First-principles data

Crystal  Space group  Functional  Result
IrCr3V4  P4/mmm  DFT (r2SCAN)  mean Bader basin volume (V) 10.6 Å³; mean Bader basin volume (Cr) 13.2 Å³; mean Bader basin volume (Ir) 21.7 Å³
HfKCsSe3  C2/c  r2SCAN+rVV10  mean Bader basin volume (Cs) 40.9 Å³; mean Bader basin volume (K) 22.2 Å³; mean Bader basin volume (Hf) 14.9 Å³; mean Bader basin volume (Se) 42.1 Å³
AuPd2Mg8  Immm  DFT (r2SCAN)  mean Bader basin volume (Mg) 7.4 Å³; mean Bader basin volume (Pd) 48.4 Å³; mean Bader basin volume (Au) 50.5 Å³
Rb4PoO  Cmcm  r2SCAN+rVV10  mean Bader basin volume (Rb) 31.0 Å³; mean Bader basin volume (Po) 70.7 Å³; mean Bader basin volume (O) 21.6 Å³
Y3InN2  P63/mmc  DFT (r2SCAN)  mean Bader basin volume (Y) 15.0 Å³; mean Bader basin volume (In) 35.8 Å³; mean Bader basin volume (N) 16.5 Å³
Ir2CaAs2  P3221  DFT (r2SCAN)  mean Bader basin volume (Ca) 14.4 Å³; mean Bader basin volume (Ir) 23.4 Å³; mean Bader basin volume (As) 19.2 Å³
ZrNb14W  Cmmm  DFT (r2SCAN)  mean Bader basin volume (Zr) 15.3 Å³; mean Bader basin volume (Nb) 18.0 Å³; mean Bader basin volume (W) 22.4 Å³
TlNaGeO4  Pnma  DFT (r2SCAN)  mean Bader basin volume (Na) 8.1 Å³; mean Bader basin volume (Tl) 16.4 Å³; mean Bader basin volume (Ge) 8.2 Å³; mean Bader basin volume (O) 15.6 Å³
InCo2CrC  P4/mmm  DFT (r2SCAN)  mean Bader basin volume (Cr) 10.2 Å³; mean Bader basin volume (Co) 11.5 Å³; mean Bader basin volume (In) 16.7 Å³; mean Bader basin volume (C) 9.2 Å³
FeLa3  P-1  DFT (r2SCAN)  mean Bader basin volume (La) 33.5 Å³; mean Bader basin volume (Fe) 23.1 Å³
Al2GaP3  Cc  DFT (r2SCAN)  mean Bader basin volume (Ga) 14.8 Å³; mean Bader basin volume (Al) 6.3 Å³; mean Bader basin volume (P) 31.8 Å³
CrHoO4  I4122  r2SCAN+U  mean Bader basin volume (Ho) 12.5 Å³; mean Bader basin volume (Cr) 7.6 Å³; mean Bader basin volume (O) 14.4 Å³